According to DFT (PBEsol), the band of the symmetric C-H stretch of CH3 bonded to Al (2 modes per cell) at the reacting site after the step Si-H* + AlMe3 → Si-AlMe2* + CH4 on Si(100)-(2×1) with the dangling bond of each dimer atom saturated by H (1.2 nm² cell) (remark: not checked against measurements; the product may have lower forms) has an infrared intensity per cell for polarization perpendicular to the surface of 2.3 km/mol.
At the r2SCAN+rVV10 level, the band of the rock of CH3 bonded to N (mixed with the bend of OH bonded to Si; umbrella of CH3 bonded to Si; the higher in wavenumber of 2 such; 2 modes per cell) at the reacting site after the step O-H* + SiMe3(NMe2) → O-SiMe2(NMe2)* + CH4 on amorphous SiO2 surface model (OH coverage = 4.1 nm⁻²) (1.5 nm² cell) (remark: not checked against measurements; one small patch, and a learned potential made the glass; noisy force constants; the product may have lower forms) shows an infrared intensity per cell for polarization perpendicular to the surface of 68 km/mol.